Simulation summary

| formula | space group | system | theory | remark | substitution energy [eV] |
|---|---|---|---|---|---|
| monoclinic Ga2AlBAs4 | Cm | S_As (site 1 of 4), 1 in every 36 substituted | DFT-LDA | doubtful: it includes the strain energy of another functional's geometry | -0.42 |
| rhombohedral Al4Hf2ZrC6 | R3m | Pb_Al (site 3 of 4), 1 in every 16 substituted | rev-vdW-DF2 | doubtful: it includes the strain energy of another functional's geometry | 4.25 |